Computed values

At the DFT (r2SCAN) level, S_C–Si_C in 4H-SiC (P63mc) (4H polytype, charge +2, C1 symmetry) shows an interatomic distance d_Si–Si from the defect Si, averaged over 4 adjacent Si atoms of 2.143 Å and a total magnetic moment (spin contribution) of 0 Bohr magnetons.